1. Sr₂Pb₂Sb₂O (I4mm, tetragonal): HSE06 calculated band gap 0.7 eV
2. YScSb₂ (R3̄m, rhombohedral): r2SCAN lattice constant a 4.279 Å, lattice constant c 20.92 Å
3. Ca₂MnBr₆, two-dimensional (2D) nanosheet: r2SCAN lattice constant a 4.112 Å, lattice constant b 21.44 Å, height between the outermost atoms 3.194 Å
4. KLi₂As(100) slab (Pmmn, orthorhombic), 8.9 Å film: TASK ionization energy 3.3 eV